DFT (r2SCAN) run on a-InGaO (In:Ga = 1:1), O atom (bonded to 3 In and 1 Ga; 3.97 Å from the defect) at an O vacancy (charge +2; the missing O was bonded to 2 In and 1 Ga; nearest metals In at 2.1 Å, In at 2.7 Å, Ga at 3.0 Å, Ga at 3.0 Å and Ga at 3.2 Å) (remark: such values missed their lab check; a learned potential made the glass; includes a lasting rearrangement of the glass) finished: ¹⁷O QCC (C_Q) = 1.68 MHz, electric-field-gradient (EFG) asymmetry η = 0.32
r²SCAN with semicore states run on amorphous indium gallium zinc oxide with an atomic ratio of In:Ga:Zn = 1:2:1, O atom (bonded to 2 In, 1 Ga and 1 Zn at 1.84 to 2.59 Å), quenched structure 7, no defects (remark: such values missed their lab check; a learned potential made the glass) finished: ¹⁷O QCC (C_Q) = 3.64 MHz
r²SCAN with semicore states run on a-InZnO (In:Zn = 5:1), O atom (bonded to 3 In and 1 Zn at 2.10 to 2.20 Å), quenched structure 6, no defects (remark: such values missed their lab check; a learned potential made the glass; the sign means little, as η is near 1) finished: ¹⁷O QCC (C_Q) = -1.20 MHz
DFT (r2SCAN) run on a-InZnO (In:Zn = 1:2), O atom (bonded to 2 In and 1 Zn; 3.76 Å from the defect) at an O vacancy holding two H (charge 0; as two H on metals; the missing O was bonded to 2 In and 2 Zn; nearest metals In at 2.1 Å, Zn at 2.2 Å, Zn at 2.4 Å, In at 2.8 Å and Zn at 3.0 Å) (remark: such values missed their lab check; a learned potential made the glass; includes a lasting rearrangement of the glass) finished: ¹⁷O QCC (C_Q) = 3.29 MHz, electric-field-gradient (EFG) asymmetry η = 0.77
LAK on r²SCAN geometries run on amorphous indium gallium zinc oxide with an atomic ratio of In:Ga:Zn = 3:2:1, O atom (bonded to 1 In, 1 Ga and 2 Zn; 3.64 Å from the defect) at interstitial H (charge -1; as a hydroxyl; nearest metals Zn at 2.2 Å, Zn at 2.4 Å, Zn at 2.5 Å, In at 3.0 Å and In at 3.1 Å) (remark: such values missed their lab check; a learned potential made the glass; the structure isn't a minimum in HSE06; it may ionize in a larger cell; metals trap two of the electrons, and in HSE06 such forms are almost never as stable as charge +1) finished: ¹⁷O QCC (C_Q) = -2.35 MHz
r²SCAN with semicore states run on amorphous Ga-Zn oxide (Ga:Zn = 2:1), O atom (bonded to 3 Ga at 1.86 to 1.90 Å), defect-free, quenched sample 4 (remark: such values missed their lab check; a learned potential made the glass) finished: ¹⁷O QCC (C_Q) = 5.95 MHz
r²SCAN with semicore states run on amorphous indium gallium zinc oxide with an atomic ratio of In:Ga:Zn = 2:1:3, O atom (bonded to 1 In and 3 Zn at 1.90 to 2.20 Å), quenched structure 3, no defects (remark: such values missed their lab check; a learned potential made the glass) finished: ¹⁷O QCC (C_Q) = -1.93 MHz
DFT (r2SCAN) run on amorphous In-Ga-Zn oxide (In:Ga:Zn = 1:1:4), O atom (bonded to 2 In and 1 Ga; 3.36 Å from the defect) at an O vacancy with one H 4.2 Å away (charge -1; as H on metal; the missing O was bonded to 4 Zn; the metals nearest to the vacant site are Zn at 1.5 Å, Zn at 1.7 Å, In at 2.1 Å, Zn at 2.7 Å and Zn at 3.3 Å) (remark: such values missed their lab check; a learned potential made the glass; it may ionize in a larger cell; metals trap two of the electrons, and in HSE06 such forms are almost never as stable as charge +1) finished: ¹⁷O QCC (C_Q) = 4.74 MHz, electric-field-gradient (EFG) asymmetry η = 0.17
DFT (r2SCAN) run on a-InGaO (In:Ga = 1:5), O atom (bonded to 3 Ga; 3.16 Å from the defect) at an O vacancy holding one H (charge +1; as H on metal; the missing O was bonded to 3 Ga; nearest metals Ga at 2.0 Å, Ga at 2.1 Å, Ga at 2.2 Å, In at 3.5 Å and In at 3.7 Å) (remark: such values missed their lab check; a learned potential made the glass) finished: ¹⁷O QCC (C_Q) = 5.49 MHz, electric-field-gradient (EFG) asymmetry η = 0.67
LAK on r²SCAN geometries run on amorphous indium gallium zinc oxide with an atomic ratio of In:Ga:Zn = 2:3:1, O atom (bonded to 3 In and 1 Zn at 2.04 to 2.20 Å), quenched structure 7, no defects (remark: such values missed their lab check; a learned potential made the glass; the sign means little, as η is near 1) finished: ¹⁷O QCC (C_Q) = -1.80 MHz
LAK on r²SCAN geometries run on amorphous In-Ga oxide (In:Ga = 2:1), O atom (bonded to 3 In and 1 Ga; 3.83 Å from the defect) at an O vacancy holding one H (charge -1; as H on metal; the missing O was bonded to 1 In and 2 Ga; nearest metals In at 1.7 Å, Ga at 1.9 Å, Ga at 2.4 Å, In at 3.2 Å and Ga at 3.4 Å) (remark: such values missed their lab check; a learned potential made the glass; it may ionize in a larger cell; metals trap two of the electrons, and in HSE06 such forms are almost never as stable as charge +1) finished: ¹⁷O QCC (C_Q) = -2.85 MHz
LAK on r²SCAN geometries run on amorphous indium gallium zinc oxide with an atomic ratio of In:Ga:Zn = 1:3:6, O atom (bonded to 1 In and 3 Zn at 1.90 to 2.21 Å), quenched structure 8, no defects (remark: such values missed their lab check; a learned potential made the glass) finished: ¹⁷O QCC (C_Q) = -2.53 MHz